First-principles data

LaOS (201) (Cmce)/RbI (110) (Fm-3m) stack
functional: r2SCAN+rVV10 with HSE06 band edges
valence band offset (LaOS relative to RbI): 1.47 eV
conduction band offset (LaOS relative to RbI): -0.62 eV

Mg2Sn (111) (Fm-3m)/La2O3 (0001) (P-3m1) stack
functional: r2SCAN+rVV10 with HSE06 band edges
valence band offset (Mg2Sn relative to La2O3): 4.24 eV
conduction band offset (Mg2Sn relative to La2O3): -0.99 eV

MoSi2 (001) (I4/mmm) grown on Mg3BN3 (10-10) (P63/mmc)
functional: r2SCAN+rVV10
remark: this method failed a lab check: work of separation
work of interfacial separation: 1.39 J m-2

AgGaS2 (101) (I-42d) grown on LaYO3 (100) (Pnma)
functional: r2SCAN+rVV10
work of interfacial separation: 1.26 J m-2
d_min (film–substrate): 1.84 angstrom
interfacial dipole energy: 1.83 eV